Calculated properties

crystal  system  functional  remark  d_O–O [Å]  highest local vibrational mode frequency of the defect (harmonic, frozen host) [1/cm]  mean atoms-in-molecules (AIM) charge of that oxygen [e]
(O2)_i in low-density a-InGaZnO4 (ρ = 4.75 g cm⁻³)  charge -2, as a peroxide ion, with O bonded to Zn at 1.97 Å, In at 2.33 Å, and O bonded to Zn at 1.97 Å, In at 2.24 Å  r²SCAN  a learned potential made the glass; in a larger cell the conduction band may take its electrons  1.529  824  -0.69